First-principles data

- rhombohedral barium metatitanate, manganese-on-titanium substitution: r2SCAN local moment on the Mn atom (charge +1, in its PAW sphere) 2.12 μB, local moment on the Mn atom (charge 0, in its PAW sphere) 2.78 μB, local moment on the Mn atom (charge -1, in its PAW sphere) 3.65 μB, local moment on the Mn atom (charge -2, in its PAW sphere) 4.41 μB